Simulation summary

When CdGeCl6 (R3) is calculated with PBE+D3(BJ), the B$_{0}$ is 15 GPa.